DFT results

r²SCAN+rVV10 predicts that Hg2As3Br in C2/c, no. 15 has a rms displacement at 298 K (Hg, a) of 0.137 Å, a rms displacement at 298 K (Hg, b) of 0.134 Å, a rms displacement at 298 K (Hg, c) of 0.148 Å, a rms displacement at 298 K (As, a) of 0.109 Å, a rms displacement at 298 K (As, b) of 0.109 Å and a rms displacement at 298 K (As, c) of 0.103 Å.
r2SCAN meta-GGA gives CdCu2SiS4 in I-42m, no. 121 a rms displacement at 298 K (Cu, c) of 0.129 Å, a rms displacement at 298 K (Cu, perpendicular to c) of 0.125 Å, a rms displacement at 298 K (Cd, c) of 0.132 Å, a rms displacement at 298 K (Cd, perpendicular to c) of 0.113 Å, a rms displacement at 298 K (Si, c) of 0.083 Å and a rms displacement at 298 K (Si, perpendicular to c) of 0.084 Å.
r²SCAN+rVV10 gives ThTl4Te4 in C2/m, no. 12 a rms displacement at 298 K (Tl, a) of 0.177 Å, a rms displacement at 298 K (Tl, b) of 0.186 Å, a rms displacement at 298 K (Tl, c) of 0.178 Å, a rms displacement at 298 K (Th, a) of 0.130 Å, a rms displacement at 298 K (Th, b) of 0.096 Å and a rms displacement at 298 K (Th, c) of 0.129 Å.
r2SCAN meta-GGA gives Ga4Ca3O9 in Cmm2, no. 35 a rms displacement at 298 K (O, a) of 0.098 Å, a rms displacement at 298 K (O, b) of 0.096 Å and a rms displacement at 298 K (O, c) of 0.084 Å.
r²SCAN+U gives MnMgSbO6 in P-31c, no. 163 a rms displacement at 298 K (Mg, c) of 0.086 Å, a rms displacement at 298 K (Mg, perpendicular to c) of 0.084 Å, a rms displacement at 298 K (Mn, c) of 0.077 Å, a rms displacement at 298 K (Mn, perpendicular to c) of 0.065 Å, a rms displacement at 298 K (Sb, c) of 0.076 Å and a rms displacement at 298 K (Sb, perpendicular to c) of 0.068 Å.
r2SCAN meta-GGA gives hexagonal nickel(II) selenide a rms displacement at 298 K (Ni, c) of 0.091 Å, a rms displacement at 298 K (Ni, perpendicular to c) of 0.088 Å, a rms displacement at 298 K (Se, c) of 0.089 Å and a rms displacement at 298 K (Se, perpendicular to c) of 0.078 Å.
r2SCAN meta-GGA gives orthorhombic trilithium hexafluoroaluminate a rms displacement at 298 K (F, a) of 0.105 Å, a rms displacement at 298 K (F, b) of 0.101 Å and a rms displacement at 298 K (F, c) of 0.094 Å.
r2SCAN meta-GGA predicts that Ca2ThSi8O20 in I422 has a rms displacement at 298 K (O, c) of 0.119 Å and a rms displacement at 298 K (O, perpendicular to c) of 0.113 Å.